Calculated properties

## transition state for H diffusion into Al/Sc-terminated Al₃Sc(111), the most weakly bound atom of an adsorbed layer of 10.3 H atoms/nm² (9 per cell), with the others left on the surface, between its most stable site on the surface and that up to 2.15 Å deep
rev-vdW-DF2 results
remark: the saddle leads to a state with another adatom moved
height of H relative to the top atomic plane of the clean surface: 0.06 Å
shortest H–Al distance: 1.72 Å
shortest H–Sc distance: 2.06 Å
distance between H and its nearest H neighbour: 2.09 Å
distance d_H–H to the nearest neighbouring H of the overlayer: 2.09 Å
AIM atomic charge q_H: -0.85 e

## Si(111), with one H on each top Si atom, O atom (in Cl2HMoO2; bonded to Mo) of reacted MoO2Cl2 (split into Cl2MoO (on H and Si) and O (on Si)), coverage 0.87 per nm²
PBEsol ΔSCF on r2SCAN+rVV10 geometries results
remark: not checked against measurements; other products may be lower; less sure, as electrons probably drifted into a level that the hole pulls down
O 1s core-electron binding energy shift (ΔCEBE) relative to O bound to Mo in an isolated MoO₂Cl₂ molecule: -2.65 eV

## (1̄11) face of bare monoclinic ZrO₂, ordered monolayer of the alcohol C18H38O (R-OH → RO* + H*, R = octadecyl, H* on a surface anion)
BEEF-vdW on rev-vdW-DF2 geometries results
remark: not checked against measurements; a small difference, which magnifies errors; at one density or more, protons moved, so the layer isn't quite the equation's product
reaction energy per additional molecule as coverage goes from 2.25 to 4.51 nm⁻² (negative if favourable): -1.2 eV

## monoclinic IGZO (space group P2/m), point defect P_O, with its cations ordered, on the O site with 3 In + 1 Zn neighbours at a mean 2.12 Å, net spin 1 μB at charge +6 and 0 μB at charge +5
HSE results
remark: it has rearranged away from the named sites; one charge is never the lowest (negative U); an unsure charge correction; such values missed their lab check
FWHM at 0 K of the luminescence from electron capture by a centre of charge +6: 0.41 eV